1. hexagonal La2O3, nearest-neighbor N_{O}–Sr_{La} pair, charge +3, spin 1/2, on the O site with 4 La at a mean 2.39 Å, about C1 symmetry, nucleus: La with 6 O at 2.34 to 2.64 Å and 1 N at 3.29 Å, 3.29 Å from the atom with the most spin: DFT-HSE06 (remark: the isotropic part lacks core polarization) smallest-magnitude principal value of the ¹³⁹La hyperfine tensor 5.20 MHz, intermediate-magnitude principal value of the HFC tensor A(¹³⁹La) 5.28 MHz, lanthanum-139 principal hyperfine constant A_zz (largest in magnitude) 10.7 MHz